Crystal; Symmetry; Functional; Result
Ni15Ti4O24; P-3m1; r²SCAN+U; "average Bader volume per Ni atom 8.3 Å^3; average Bader volume per Ti atom 8.3 Å^3; average Bader volume per O atom 11.5 Å^3"
monoclinic C13H14ClN; P21; r²SCAN+rVV10; "average Bader volume per C atom 11.2 Å^3; average Bader volume per H atom 6.0 Å^3; average Bader volume per N atom 13.1 Å^3; average Bader volume per Cl atom 36.7 Å^3"
tetragonal Al9Pd2Ca; I41/amd; r²SCAN; "average Bader volume per Ca atom 14.6 Å^3; average Bader volume per Pd atom 29.4 Å^3; average Bader volume per Al atom 14.6 Å^3"
monoclinic Cr2Ag5Cl12; C2/m; r²SCAN+U; "average Bader volume per Ag atom 19.4 Å^3; average Bader volume per Cr atom 9.4 Å^3; average Bader volume per Cl atom 27.0 Å^3"
tetragonal Pd4ZrCa3; P4/mmm; r²SCAN; "average Bader volume per Ca atom 13.7 Å^3; average Bader volume per Zr atom 14.2 Å^3; average Bader volume per Pd atom 28.1 Å^3"
monoclinic Ga3Zn2Ba3; C2/m; r²SCAN; "average Bader volume per Ba atom 30.9 Å^3; average Bader volume per Zn atom 22.2 Å^3; average Bader volume per Ga atom 34.1 Å^3"
tetragonal Zn3CuRh2; P4/mmm; r²SCAN; "average Bader volume per Rh atom 16.3 Å^3; average Bader volume per Cu atom 12.6 Å^3; average Bader volume per Zn atom 11.0 Å^3"
Pd8CuBi2; C2/m; r²SCAN; "average Bader volume per Pd atom 16.4 Å^3; average Bader volume per Cu atom 12.0 Å^3; average Bader volume per Bi atom 18.4 Å^3"
wurtzite gallium nitride; -; r²SCAN; "average Bader volume per Ga atom 9.2 Å^3; average Bader volume per N atom 13.5 Å^3"
CuInSnSe4; Imma; r²SCAN+rVV10; "average Bader volume per Cu atom 16.0 Å^3; average Bader volume per In atom 16.3 Å^3; average Bader volume per Sn atom 17.1 Å^3; average Bader volume per Se atom 29.4 Å^3"
monoclinic Re2RbCs3O8; C2/m; r²SCAN; "average Bader volume per Cs atom 36.9 Å^3; average Bader volume per Rb atom 25.0 Å^3; average Bader volume per Re atom 14.1 Å^3; average Bader volume per O atom 19.2 Å^3"
Zr2O; P42/mnm; r²SCAN; "average Bader volume per Zr atom 18.9 Å^3; average Bader volume per O atom 10.3 Å^3"
monoclinic HfY5Sb6; C2/m; r²SCAN+rVV10; "average Bader volume per Y atom 16.7 Å^3; average Bader volume per Hf atom 16.7 Å^3; average Bader volume per Sb atom 40.1 Å^3"
tetragonal Al3Cu2Ni; P4/mmm; r²SCAN; "average Bader volume per Ni atom 18.4 Å^3; average Bader volume per Cu atom 17.7 Å^3; average Bader volume per Al atom 7.1 Å^3"
Na2Cu5Si4O14; P-1; r²SCAN+U; "average Bader volume per Na atom 8.0 Å^3; average Bader volume per Cu atom 11.6 Å^3; average Bader volume per Si atom 2.8 Å^3; average Bader volume per O atom 15.0 Å^3"
monoclinic RuFe2I8; C2/m; r²SCAN+U+rVV10; "average Bader volume per Fe atom 14.1 Å^3; average Bader volume per Ru atom 16.9 Å^3; average Bader volume per I atom 43.7 Å^3"
CsMgSbTe3; P21/m; r²SCAN+rVV10; "average Bader volume per Cs atom 40.1 Å^3; average Bader volume per Mg atom 7.3 Å^3; average Bader volume per Sb atom 25.8 Å^3; average Bader volume per Te atom 50.3 Å^3"
rhombohedral ZrH2S; R3m; r²SCAN; "average Bader volume per Zr atom 11.6 Å^3; average Bader volume per H atom 5.9 Å^3; average Bader volume per S atom 22.0 Å^3"
orthorhombic Al3Au2Ba; Cmcm; r²SCAN; "average Bader volume per Ba atom 27.3 Å^3; average Bader volume per Au atom 30.5 Å^3; average Bader volume per Al atom 13.5 Å^3"
tetragonal Al3Ga4PdLa2; P-4m2; r²SCAN; "average Bader volume per La atom 23.0 Å^3; average Bader volume per Pd atom 22.4 Å^3; average Bader volume per Ga atom 24.0 Å^3; average Bader volume per Al atom 12.4 Å^3"
trigonal Al4CaBa; P-3m1; r²SCAN; "average Bader volume per Ba atom 26.0 Å^3; average Bader volume per Ca atom 14.9 Å^3; average Bader volume per Al atom 25.1 Å^3"
Ca2GaGe2; P4/mbm; r²SCAN; "average Bader volume per Ca atom 14.4 Å^3; average Bader volume per Ga atom 26.8 Å^3; average Bader volume per Ge atom 28.4 Å^3"
orthorhombic Pt8Ca2Si; Amm2; r²SCAN; "average Bader volume per Ca atom 13.0 Å^3; average Bader volume per Pt atom 20.7 Å^3; average Bader volume per Si atom 8.3 Å^3"
tetragonal Ru2NiZr3; P4/mmm; r²SCAN; "average Bader volume per Zr atom 13.5 Å^3; average Bader volume per Ni atom 18.1 Å^3; average Bader volume per Ru atom 21.7 Å^3"